Simulation summary

Co2Al5 in P6_3/mmc, No. 194, at a temperature of 600 K; r2SCAN (remark: metallic, and in good metals electrons carry most of the heat; the lattice part leaves out scattering by electrons, so may be too high); lattice thermal conductivity: 3.8 W/(m K); isotopically pure lattice thermal conductivity: 3.8 W/(m K); lattice thermal conductivity in 100 nm grains: 3.2 W/(m K); lattice thermal diffusivity: 1.3 mm²/s; isochoric heat capacity: 2.96 MJ/(m³ K); heat capacity weighted anharmonic linewidth percent of frequency: 2.0